First-principles data

C13H12F3NO2 in P2_1 by r²SCAN+rVV10 → electron effective mass along the b axis 1.6 m_0, conduction-band effective mass along a 5.9 m_0
CdS2O3·2H2O in P2_1/c by r²SCAN+rVV10 → electron effective mass along the b axis 0.44 m_0, effective mass m_n* for electrons 10° away from the a axis 0.45 m_0, effective mass of electrons at an angle of 10° to the normal of the ab plane 0.56 m_0
InCrI6 in C2 by r²SCAN+U+rVV10 → effective mass of electrons at an angle of 11° to the normal of the ab plane 3.7 m_0, electron effective mass along the b axis 4.3 m_0, effective mass m_n* for electrons 11° away from the a axis 22 m_0
aluminum sulfide (Al2S3) in Cc by DFT-r2SCAN → electron effective mass along [101] 0.30 m_0, electron effective mass along the b axis 0.54 m_0, electron effective mass along [10−1] 0.63 m_0
CoFeCrO4 in Imma by r²SCAN+U → electron effective mass along the b axis 6.4 m_0, c-axis electron effective mass 11 m_0, conduction-band effective mass along a 13 m_0
copper gold aluminum telluride (CuAuAl2Te4) in I-4 by r²SCAN+rVV10 → conduction-band effective mass parallel to the ab plane 0.12 m_0, c-axis electron effective mass 0.13 m_0
KZn2AsH2 in P2_1/m by DFT-r2SCAN → electron effective mass along the b axis 0.19 m_0, m_e* (4° from [101]) 1.1 m_0, m_e* (4° from [10−1]) 21 m_0
ordered Rb0.5Li0.5FeCl3 in P1 by r²SCAN+U+rVV10 → m_e* (3° from [110]) 18 m_0
SrV10O15 in Cmce by r²SCAN+U → c-axis electron effective mass 6.2 m_0, conduction-band effective mass along a 16 m_0, electron effective mass along the b axis 20 m_0
scandium plutonium chloride (Sc2PuCl6) in C2/m by r²SCAN+rVV10 → electron effective mass along the b axis 2.2 m_0, effective mass of electrons at an angle of 26° to the normal of the ab plane 8.1 m_0
SrTeSe2 in P1 by r²SCAN+rVV10 → m_e* (2° from [01−1]) 0.12 m_0, m_e* (6° from [1−1−1]) 1.6 m_0, effective mass m_n* for electrons 15° away from the a axis 2.9 m_0
double perovskite Ca2CoWO6 by r²SCAN+U → electron effective mass along the b axis 3.9 m_0, CB effective mass m_e* at 22° from the a* direction 11 m_0, m_e* at 22° from c 17 m_0
Ag2S2O7 in P-1 by DFT-r2SCAN → effective mass of electrons at an angle of 13° to the normal of the ab plane 0.55 m_0, m_e* perpendicular to that axis 0.49 m_0
Ac2N2Te in C2/c by DFT-r2SCAN → m_e* at 4° from c 0.32 m_0, electron effective mass along the b axis 0.44 m_0, CB effective mass m_e* at 4° from the a* direction 0.72 m_0
ordered GaSb0.75As0.25 in I-42m by r²SCAN+rVV10 → conduction-band effective mass parallel to the ab plane 0.072 m_0, c-axis electron effective mass 0.073 m_0
Sr2NBr in P63/mmc by r²SCAN+rVV10 → conduction-band effective mass parallel to the ab plane 0.59 m_0, c-axis electron effective mass 0.93 m_0